First-principles data

| Formula | Space group | System | Functional | Defect formation energy [eV] |
|---|---|---|---|---|
| ErCoC2 | Amm2 | neutral Er vacancy, Er-rich | r2SCAN meta-GGA | 5.1 |